DFT results

hybrid DFT (HSE06) run on LaNiSiN (space group No. 129), substitutional O impurity at the N site, 1 in every 8 substituted finished: density of states within about 0.4 eV of the Fermi level = 0.344 states/eV per atom
HISS run on MgSc14Hf (space group P4/mmm), neutral Sc vacancy (site 1 of 5), 32-atom cell finished: density of states within about 0.4 eV of the Fermi level = 1.117 states/eV per atom
DFT (PBEsol) run on Sc₂PBi (space group No. 166), substitutional Hf impurity at the Sc site, 1 in every 14 substituted finished: density of states within about 0.4 eV of the Fermi level = 0.544 states/eV per atom
BEEF-vdW run on Ta₂N (space group No. 162), substitutional Li impurity at the Ta site, 1 in every 18 substituted finished: density of states within about 0.4 eV of the Fermi level = 0.334 states/eV per atom
hybrid DFT (HSE06) run on Mo₂CSi (space group No. 187), neutral Si vacancy, 36 atoms per supercell finished: density of states within about 0.4 eV of the Fermi level = 0.397 states/eV per atom
HSE06+D3(BJ) run on TaW₃Se₇Te (space group No. 156), substitutional Mo impurity at the W site (site 1 of 3), dopant: Mo, 8.33% (remark: doubtful: the cells may be in different spin or electronic states, so their differences needn't come from the stated change) finished: density of states within about 0.4 eV of the Fermi level = 0.127 states/eV per atom
DFT (r2SCAN) run on tetragonal Sr₂FeMoO₆ (space group No. 87), substitutional vanadium impurity at the Mo site, 1 in every 4 substituted finished: density of states within about 0.4 eV of the Fermi level = 0.164 states/eV per atom, spin polarisation near the Fermi level = -99.08 %, net spin moment of the cell = 17 μB, largest spin moment on one atom = 3.892 μB
r2SCAN+SOC run on La₃PdAl₃Si₂ (space group No. 157), neutral N in an interstitial position, 27 atoms per supercell finished: density of states within about 0.4 eV of the Fermi level = 0.417 states/eV per atom
DFT (LDA) run on Pt₇Cu (space group No. 225), substitutional Re impurity at the Cu site, 1 in every 4 substituted (remark: doubtful) finished: density of states within about 0.4 eV of the Fermi level = 1.171 states/eV per atom
DFT (PBEsol) run on Ti₂NbCo₄Ag (space group No. 10) finished: density of states within about 0.4 eV of the Fermi level = 0.860 states/eV per atom, spin polarisation near the Fermi level = 11.97 %, largest spin moment on one atom = 0.629 μB, energy of mixing from Ti3Co4Ag and Nb3Co4Ag in the R-3m structure = -1.986 meV/atom
DFT (r2SCAN) run on Nb₂CN (space group No. 44), substitutional S impurity at the N site, dopant: S, 12.5% finished: density of states within about 0.4 eV of the Fermi level = 0.468 states/eV per atom
DFT (PBEsol) run on HfB₂ (space group No. 164), substitutional Ga impurity at the Hf site, 1 in every 18 substituted (remark: doubtful: the k-mesh, or the interpolation on it, may be too coarse) finished: density of states within about 0.4 eV of the Fermi level = 0.084 states/eV per atom